Calculated properties

trigonal In2Ga2S3Se in P3m1, neutral sulfur antisite on the selenium site (SSe), under +1.5% of biaxial strain in the (0001) plane, 32-atom cell, from the pure elements
functional: PBE+D4
remark: doubtful: it includes the strain energy of another functional's geometry
formation energy E_f: -0.35 eV

C14 HfAl2 in P63/mmc, neutral missing hafnium atom (VHf), 36-atom cell, Al-rich
functional: AM05
remark: doubtful: it includes the strain energy of another functional's geometry
formation energy E_f: 1.86 eV

monoclinic Al8P3As5 in Cm, neutral arsenic antisite on the aluminum site (AsAl) (site 1 of 8), 32-atom cell, from the pure elements
functional: PBE+D3(BJ)
remark: doubtful: it includes the strain energy of another functional's geometry
formation energy E_f: 2.22 eV

TiTaNbN3 in Pmm2, neutral Ta vacancy, 24-atom cell, from the pure elements
functional: PET-MAD-S 1.6 (machine-learned potential)
formation energy E_f: 4.20 eV

rhombohedral CdHgS2 in R3m, neutral interstitial fluorine atom (F_i), 28-atom cell, from the pure elements
functional: DFT (LDA)
remark: doubtful: it includes the strain energy of another functional's geometry
formation energy E_f: -1.82 eV

cubic Co3NiSi8 in Pm-3m, neutral missing silicon atom (VSi), 24-atom cell, from the pure elements
functional: DFT (r2SCAN)
formation energy E_f: 2.53 eV

orthorhombic AgCu5Sn2 in Pmm2, neutral missing tin atom (VSn) (site 2 of 2), 32-atom cell, from the pure elements
functional: DFT (PBEsol)
formation energy E_f: 1.81 eV

AlB2-type manganese diboride in P6/mmm, neutral missing boron atom (VB), 24-atom cell, B-rich
functional: DFT (PBE)
formation energy E_f: 0.74 eV

PbCdTe2 in R-3m, neutral Cd-on-Te antisite, 28-atom cell, from the pure elements
functional: MACE-MPA-0 (machine-learned potential)
formation energy E_f: 1.04 eV

monoclinic Ga3AlO6 in Cm, neutral aluminum antisite on the gallium site (AlGa) (site 1 of 3), 30-atom cell, from the pure elements
functional: MACE-MPA-0 (machine-learned potential)
formation energy E_f: -2.84 eV

CuAu-ordered InGaSb2 in P-4m2, neutral Ga vacancy, 32-atom cell, from the pure elements
functional: PBE+D3(BJ)
remark: doubtful: it includes the strain energy of another functional's geometry
formation energy E_f: 2.31 eV

tetragonal Ni6TlAlN2 in P4/mmm, neutral missing nickel atom (VNi) (14-fold site), 40-atom cell, from the pure elements
functional: PET-OMat-S (machine-learned potential)
formation energy E_f: 0.83 eV